DFT results

## amorphous copper-arsenic-tellurium-selenium (30 at.% Cu, 10 at.% As, 54 at.% Te and 6 at.% Se)
r2SCAN+rVV10 results
remark: a learned potential made the glass; its conductivities tend to be high
Cahill-Pohl minimum thermal conductivity at 300 K: 0.36 W/(m K)
Cahill-Pohl minimum thermal conductivity at high temperature: 0.37 W/(m K)
longitudinal speed of sound: 2.80 km/s
transverse speed of sound: 1.50 km/s

## amorphous iron-cobalt-zirconium (51 at.% Fe, 34 at.% Co and 15 at.% Zr)
DFT-r2SCAN results
remark: a learned potential made the glass
harmonic heat capacity (500 K): 0.390 J/(g K)
harmonic heat capacity (600 K): 0.394 J/(g K)

## amorphous InGaZnO4, O-site vacancy, site-averaged, EF at the VBM, chemical potential referenced to molecular O2
DFT-r2SCAN results
remark: the same calculation in HSE06 failed its lab check; a learned potential made the glass; only 2 of 12 sites gave a value
formation energy (charge -2): 8.85 eV

## amorphous In72Zn28 oxide
r2SCAN+rVV10 results
remark: a learned potential made the glass; this method failed its lab check; its conductivities tend to be low
Allen-Feldman thermal conductivity (100 K): 0.464 W/(m K)
Allen-Feldman thermal conductivity (150 K): 0.601 W/(m K)
Allen-Feldman thermal conductivity (200 K): 0.695 W/(m K)
Allen-Feldman thermal conductivity (250 K): 0.758 W/(m K)
Allen-Feldman thermal conductivity (400 K): 0.851 W/(m K)
Allen-Feldman thermal conductivity (500 K): 0.878 W/(m K)

## amorphous germanium-selenium (48 at.% Ge and 52 at.% Se)
r2SCAN+rVV10 results
remark: a learned potential made the glass
density: 4.75 g/cm³

## amorphous Bi23.3Zr11.9Ba3.1O61.8
r2SCAN+rVV10 results
remark: a learned potential made the glass; the cells have voids
mean Born charge (Ba): 2.84 e
mean Born charge (Bi): 3.76 e
mean Born charge (O): -2.55 e
mean Born charge (Zr): 5.20 e

## amorphous Mo46B34Al20
DFT-r2SCAN results
remark: a learned potential made the glass; this method failed its lab check
total thermal conductivity (600 K): 7.97 W/(m K)

## amorphous cobalt-iron-boron (65 at.% Co, 5 at.% Fe and 30 at.% B)
DFT-r2SCAN results
remark: a learned potential made the glass; this method failed its lab check
vibrational thermal conductivity at 300 K: 0.94 W/(m K)